DFT results

When the (11$\bar{2}$0) face of Ni$_2$PdPt [R3m] (8.0 Å slab) is calculated with PBEsol, the density of states within about 0.2 eV of the Fermi energy is 1.608 states/eV per atom, the degree of spin polarisation around E$_F$ is -68.95 % and the maximum spin magnetic moment on a single atom is 0.908 μB.
We ran r²SCAN on Cu-site Mn (MnCu) in CuSbSe [P2$_1$3] (Mn doping level: 12.5%) and found that its density of states within about 0.4 eV of the Fermi energy is 0.438 states/eV per atom, its degree of spin polarisation around E$_F$ is -12.00 %, its net spin magnetization integrated over the cell is 2.705 μB and its maximum spin magnetic moment on a single atom is 3.634 μB.
We ran HISS+SOC on the (1 1 0) face of Cs$_2$STe$_2$Zn$_2$ [C2/m] (12.4 Å slab) and found that its ionization potential (IP) is 4.27 eV.
When the (11-20) surface of LiAuH2 [R-3m] (14.1 Å film) is calculated with PBEsol, the CBM depth below vacuum is 4.17 eV.
When the (0 0 1) face of Co$_4$Ge$_6$Mg [I$\bar{4}$2m] (4.3 Å slab) is calculated with HSE06, the density of states within about 0.2 eV of the Fermi energy is 0.488 states/eV per atom.
We ran r²SCAN+D3(BJ)-ATM on a neutral Br interstitial in Rb4AuBr3 [Cmmm] (32-atom cell, from the pure elements) (remark: doubtful: it includes the strain energy of another functional's geometry) and found that its formation enthalpy is -1.71 eV.
We ran r²SCAN on the (0001) surface of GaP [R-3m] (19.1 Å film) and found that its vacuum work function is 4.79 eV. Experiment gives GaP (F-43m) a work function of 4.7 eV.
We ran LDA on the (0 1 0) face of Pb$_3$SeTe$_2$ [C2/c] (13.4 Å slab) (remark: doubtful: it includes the strain energy of another functional's geometry) and found that its specific surface energy is 0.43 J m-2.